Cs$_{3}$TeO$_{4}$F (P-43m), V$_{Te}^{×}$ center, 36-atom host supercell, chemical potentials taken from the elemental phases by r²SCAN+rVV10 → defect formation energy 10.65 eV
WFe$_{4}$Zn (F-43m), Fe$_{Zn}^{×}$ center, 24-atom host supercell, chemical potentials taken from the elemental phases by BLYP (remark: doubtful: it includes the strain energy of another functional's geometry) → defect formation energy -0.19 eV
TiW$_{2}$Mo$_{4}$Al (R-3m), V$_{Ti}^{×}$ center, 32-atom host supercell, chemical potentials taken from the elemental phases by DFT (r2SCAN) → defect formation energy 4.04 eV
SnSiO$_{3}$ (R-3), O$_{i}^{×}$ center, 30-atom host supercell, chemical potentials taken from the elemental phases by r²SCAN+rVV10 (remark: doubtful: it includes the strain energy of another functional's geometry) → defect formation energy -1.00 eV
Ta2Ir2Au (P4/mbm), neutral Ir-on-Ta antisite, 30-atom cell, from the pure elements by r²SCAN+D3(BJ)-ATM → defect formation energy 1.21 eV
Ga$_{2}$NAs (Pm), V$_{Ga}^{×}$ center (site 3 of 6), 24-atom host supercell, chemical potentials taken from the elemental phases by hybrid DFT (HSE06) (remark: doubtful: it includes the strain energy of another functional's geometry) → defect formation energy 2.27 eV
Ba$_{5}$GaSi$_{2}$ (I4/mcm), Si$_{i}^{×}$ center, 32-atom host supercell, chemical potentials taken from the elemental phases by vdW-DF3-opt2 (remark: doubtful: it includes the strain energy of another functional's geometry) → defect formation energy 0.08 eV
ordered WS$_{0.25}$Te$_{1.75}$ (P3m1), V$_{Te}^{×}$ center (site 3 of 7), 36-atom host supercell, chemical potentials taken from the elemental phases by rVV10 → defect formation energy 2.35 eV